Computed values

compound, symmetry, system, functional, remark, result
MoSeTe, P-3m1, -, GGA-PBEsol, -, density of states within about 0.2 eV of the Fermi level 0.477 states/eV per atom
WSiC2, "P63mc, hexagonal", -, AM05, -, density of states within about 0.2 eV of the Fermi level 0.354 states/eV per atom
Ra2ErMoO6, "Fm-3m, cubic", -, LDA (VWN), -, density of states within about 0.2 eV of the Fermi level 1.320 states/eV per atom; spin polarisation near the Fermi level -88.75 %; largest spin moment on one atom 2.613 μB
Ta2WB4, "Immm, orthorhombic", -, HSE06 hybrid DFT, -, density of states within about 0.2 eV of the Fermi level 0.253 states/eV per atom
Zr2MgAl, Cmmm, on the lattice of Zr2ZnAl, PBEsol+SOC, -, density of states within about 0.2 eV of the Fermi level 0.805 states/eV per atom
MAX-phase V2CGe, -, "[1-100], [11-20] shear strain component = +3.38%", WC, -, density of states within about 0.2 eV of the Fermi level 0.636 states/eV per atom
TaAlB, "Cmcm, orthorhombic", at the lattice parameters of MoAlB, vdW-DF2, -, density of states within about 0.2 eV of the Fermi level 0.343 states/eV per atom
CoSnSb, "F-43m, cubic", -, BLYP, -, density of states within about 0.2 eV of the Fermi level 0.690 states/eV per atom; mean Fermi velocity 4.241 10⁵ m/s
MoV2S6, "R-3, rhombohedral", -, DFT-LDA, -, density of states within about 0.2 eV of the Fermi level 0.621 states/eV per atom
CoPSe, "Pmn21, orthorhombic", -, r2SCAN+rVV10, -, density of states within about 0.2 eV of the Fermi level 0.041 states/eV per atom
TiB, "Pnma, orthorhombic", -, OFR2, -, density of states within about 0.2 eV of the Fermi level 0.482 states/eV per atom
B11 TiAg, "P4/nmm, tetragonal", "[100], [001] shear strain component = +1.2%", GGA-PBEsol, -, density of states within about 0.2 eV of the Fermi level 0.464 states/eV per atom; mean Fermi velocity 3.912 10⁵ m/s; energy relative to the unstrained cell 0.496 meV/atom; shear stress 0.798 GPa
ZrCuInAl, "Pmmm, orthorhombic", -, DFT-LDA, -, density of states within about 0.2 eV of the Fermi level 0.344 states/eV per atom; mean Fermi velocity 5.866 10⁵ m/s
Ba2CuSeO6, "Fm-3m, cubic", -, PBEsol+SOC, doubtful, density of states within about 0.2 eV of the Fermi level 0.642 states/eV per atom; largest spin moment on one atom 0.002 μB
Nb4Pt, C2/m, -, GGA-PBEsol, -, density of states within about 0.2 eV of the Fermi level 0.810 states/eV per atom; shear modulus (Hill average) 75.46 GPa; Young's modulus (Hill average) 202.0 GPa; Poisson's ratio (Hill average) 0.338; longitudinal speed of sound in a polycrystal 5.255 km/s; transverse speed of sound in a polycrystal 2.598 km/s
Sc4AsSe3, Cmmm, -, HSE06 hybrid DFT, -, density of states within about 0.2 eV of the Fermi level 0.411 states/eV per atom; shear modulus (Hill average) 51.29 GPa; Young's modulus (Hill average) 128.7 GPa; Poisson's ratio (Hill average) 0.254; longitudinal speed of sound in a polycrystal 5.560 km/s; transverse speed of sound in a polycrystal 3.192 km/s